harmonic transition-state theory on rev-vdW-DF2 run on splitting of surface-bound ZnO into adsorbed zinc and oxygen atoms on Ru(0001) (remark: this method missed its lab check on barriers; no saddle, as the path falls straight to the products; a reactant or product has no intact minimum) finished: log10 of the reverse rate coefficient in s⁻¹ per surface site at 300 °C, for unit coverages of the reacting species = 7.9
HSE06-D3//r2SCAN+rVV10 run on H2O2 on an unpassivated Si(100) wafer surface, p(2×2) with buckled dimers, associative (non-dissociative) adsorption at 0.85 nm⁻² (remark: the same calculation in r2SCAN+rVV10 missed its lab check; at best metastable, as a reacted form is lower in r2SCAN+rVV10) finished: Ead (negative values indicate attraction to the surface) = -0.95 eV
r2SCAN run on rhombohedral LaAlO3 (R-3c), Ge on Al's site, charge +1 (remark: such values missed their lab check, which had only other elements) finished: initial-state EB(defective) − EB(pristine) for La 3d, averaged over 8 atoms 3.3 Å from the defect center = 0.13 eV, initial-state EB(defective) − EB(pristine) for Al 2p, averaged over 3 atoms 3.8 Å from the defect center = 0.20 eV
ωB97M-V/SMD//B3LYP-D4 run on second intermediate in the aqueous cleavage of the Ge-O bond of Ge(OH)3-OSi(OH)3 (a cluster model of SiGe's oxide) by HF, 3 further explicit waters, etchant at 1 mol/L, associative path; at this point: adduct finished: Ge(central)–O(leaving) Wiberg index = 0.36, IAO partial charge of the central Ge = 1.79 e, charge of the departing O atom in the intrinsic atomic orbital basis = -0.86 e, Wiberg bond order of the new Ge–F bond = 0.53
PBE0-D3(BJ)//ωB97X-D3(BJ) run on gas-phase dissociative electron attachment e⁻ + CH2SiMe3 → SiMe3 + CH2⁻, parent molecule: trimethylsilylmethyl radical (remark: not checked against measurements) finished: 0 K thermochemical limit for the reaction = 3.70 eV
r2SCAN run on P21/c-ZrO2, -1% biaxial strain relative to the polar phase's (111) plane, lowest-energy orientation for this phase (remark: not checked against measurements; the monoclinic phase is strongly distorted) finished: min(apc, bpc, cpc) = 5.090 Å, intermediate pseudo-cubic cell parameter = 5.194 Å, largest pseudocubic lattice parameter = 5.406 Å
HSE06 (partly with r2SCAN force constants) + T-matrix and Boltzmann transport run on wurtzite GaN (P63mc), V_Ga, N_defect = 1e20 cm^-3, charge state -3, free-carrier scattering omitted (remark: the same calculation in r2SCAN missed its lab check on dopants that give free carriers; the defect's scattering is probably a little low; a lower structure may have been missed; this charge state may not be the stable one) finished: lattice thermal conductivity perpendicular to the c axis at room temperature = 94.1 W/mK, c-axis lattice thermal conductivity κL at room temperature = 89.0 W/mK
r2SCAN+rVV10 run on otherwise clean Si0.25Ge0.75(001)-(2×1) strained to the Si lattice constant (−3.0%), reaction Cl* + H* → HCl(g) (recombinative desorption) at neighbouring atoms of two dimers in one row (Si-Cl and Si-H), surface cell area 2.36 nm² (remark: not checked against measurements; a state with two lone dangling bonds may have a lower, spin-polarized form; one random arrangement of the alloy) finished: ΔE_rxn (separated products) = 2.65 eV, reaction energy, final state = products on the surface before desorption = 2.25 eV, energy needed to release the adsorbed product into the gas phase = 0.39 eV
r2SCAN+rVV10//rev-vdW-DF2 run on CHC adsorbed on Rh(111) precovered with 6.0 CO per nm², 1.01 nm² cell (remark: the same calculation in rev-vdW-DF2 missed its lab check on clean surfaces; the slab's lower magnetic state isn't used) finished: formation energy ΔEf with respect to gaseous CH4 and H2 = 2.82 eV, adsorption energy penalty vs. the clean surface (positive = weaker binding) = 0.25 eV
transition-state theory on optB88-vdW//r2SCAN+rVV10 run on amorphous SiO2 with 4.1 OH per nm², reaction O-H* + SiMe2Cl2 → O-SiMe2Cl* + HCl (SiMe2Cl2 = dichlorodimethylsilane), 1.45 nm² cell, gas at 10 Pa (remark: r2SCAN+rVV10 missed its lab check on sticking probabilities; one patch of a glass that a learned potential made; the reference surface relaxed to a lower form; the slab has a lower form) finished: log kb (base 10, backward reaction, s⁻¹) at 250 °C = 1.5, log10 of the reactive sticking probability at 250 °C = -7.5
ωB97M-V/SMD//B3LYP-D4 run on the first transition state in the aqueous oxidation of the Si-Si bond of SiH2(OH)-SiH3 (a cluster model of silicon) by HO2⁻, 3 further explicit waters, etchant at 1 mol/L, multistep oxidation; at this point: Si-O forms finished: Wiberg bond index of the Si–Si bond to the leaving group = 0.94, IAO partial charge of the central Si = 0.88 e, charge of the departing Si atom in the intrinsic atomic orbital basis = 0.32 e, forming-bond Si–O Wiberg index = 0.19
G₀W₀@r2SCAN + r2SCAN relaxation energies run on cubic Y2O3 (Ia-3), Si_i center (remark: a lower state may be missing; a charge may not be stable; the host's gap may be too narrow; not converged with the cell's size; not checked against measurements) finished: E(2−/1−) - E_VBM = 5.11 eV